InSe, 2D sheet, two layers, parallel, Se over a hollow / optB86b-vdW / computed minimum direct energy gap: 1.043 eV
monoclinic Ti$_{5}$Nb (No. 8) / GGA-PBE / mean atomic volume: 17.5 Å³/atom
WAlB (Cmcm) / PET-MAD-S 1.6 (machine-learned potential) / mean atomic volume: 11.5 Å³/atom
GaS, 2D sheet / MACE-MPA-0 (machine-learned potential) (remark: doubtful: it includes the strain energy of another functional's geometry) / formation energy from the elements: -0.66 eV/atom
Ga2TeSe, sheet, two layers, parallel, Te over Se / r2SCAN+D3(BJ) (remark: doubtful) / conduction band minimum below the vacuum level: 4.36 eV
trigonal MnNiSTe (No. 156) / GGA-PBE (remark: doubtful) / electronic density of states near the Fermi level (within about 0.4 eV): 0.537 states/eV per atom / near-E$_{F}$ spin polarization: 27.88 % / maximum spin magnetic moment on a single atom: 3.683 μ_B
rhombohedral ordered In$_{0.5}$Ga$_{0.5}$Sb$_{0.5}$As$_{0.5}$ (No. 160) / PET-OMAD-S (machine-learned potential) / mean atomic volume: 28.4 Å³/atom
trigonal ordered Cd$_{0.5}$Zn$_{0.5}$O (No. 156) / GGA-PBEsol / formation energy from the elements: -1.21 eV/atom
monoclinic Al$_{3}$Ga$_{3}$As$_{2}$Sb$_{4}$ (No. 6), 1 + 1 superlattice / PBE+D3 / mean atomic volume: 27.6 Å³/atom
In4P2SbAs (P-4m2), 2 + 2 superlattice / GGA-PBE / mean atomic volume: 29.6 Å³/atom
WMoSe2S2 (P-6m2), 2 + 2 superlattice / GFN1-xTB (tight binding) / direction-averaged hole mass m$_{h}$ (harmonic mean): 1.049 mₑ / Hill-averaged shear modulus G$_{H}$: 29.81 GPa / aggregate Young's modulus Y (VRH): 75.51 GPa / elastic stiffness constant C$_{11}$: 166.7 GPa / elastic stiffness constant C$_{12}$: 31.89 GPa / elastic stiffness constant C$_{13}$: 12.01 GPa
trigonal Co$_{2}$Ni$_{2}$CuPd (No. 156), 2 + 2 superlattice / GGA-PBE / formation energy from the elements: 0.08 eV/atom
trigonal ScInO$_{3}$ (No. 156), 1 + 1 superlattice / GGA-PBE / computed energy gap: 2.25 eV
InS, 2D sheet, two layers, turned 180°, S over a hollow / PBE0@PBE / computed energy gap: 2.70 eV
ordered In$_{0.5}$Ga$_{0.5}$S$_{0.5}$Se$_{0.5}$, 2D sheet, two layers, parallel, Se over In / RPBE+D3 / computed minimum direct energy gap: 1.314 eV
Sc2TaNbO8 (Pmma), 2 + 2 superlattice / GGA-PBE / density: 5.595 g cm⁻³ / mean distance to the closest neighbouring atom: 2.010 Å / unit-cell edge length a: 6.931 Å / unit-cell edge length b: 3.136 Å / cell length c: 13.43 Å / mean Ta–neighbor distance (6 nearest neighbors): 2.012 Å